Mg2PtZn (space group Cmcm) by DFT (r2SCAN) → bulk modulus 84 GPa
Y2FeCrO6 (space group P2_1/c) by r2SCAN+U → bulk modulus 200 GPa
TaW4Mo (space group P-3m1) by DFT (r2SCAN) → bulk modulus 294 GPa
YZrCu2 (space group P4/mmm) by DFT (r2SCAN) → bulk modulus 94 GPa
ScMn2Pd5 (space group I4/mmm) by DFT (r2SCAN) → bulk modulus 149 GPa
ScMnRu2 (space group P4/mmm) by DFT (r2SCAN) → bulk modulus 168 GPa
CaCd2P2 (space group P-3m1) by DFT (r2SCAN) → bulk modulus 62 GPa
BaCu4As3 (space group P4/mmm) by DFT (r2SCAN) → bulk modulus 73 GPa